We ran HSE06 on the YH2Cl (11-20) surface (space group P6/mmm) (15.2 Å thick film) and found that its calculated direct band gap is 1.932 eV.

We ran r2SCAN on ordered CuCNSe0.75S0.25 (space group Cm) and found that its mean atomic volume is 18.9 Å3/atom.

We ran LDA on Cu3SnO4 (space group I4mm) and found that its magnetization M is 0.00 μ_B/atom.

When the Ba2MgO3 (001) surface (space group C2/c) (18.7 Å thick film) is calculated with r²SCAN+D3(BJ), the E_surf is 0.95 J/m².